{"compound": "amorphous SiO2 with 4.1 OH per nm²", "system": "surface O atom (bonded to Si; accepting an H bond from N, accepting an H bond from O; 0.4 Å below the adsorbate-free surface's top heavy atom) beside reacted HNEtMe (turned into C3H10N (with H from the slab, with no bond to the surface)), coverage 0.69 per nm²", "method": "r2SCAN+rVV10", "remark": "one small patch, and a learned potential made the glass; the surface is metastable, as it has a lower form; other products may be lower", "bond length d(O-Si) [Å]": 1.58, "length of the hydrogen bond accepted from oxygen, measured between H and the acceptor [Å]": 1.67, "length of the hydrogen bond accepted from nitrogen, measured between H and the acceptor [Å]": 1.38}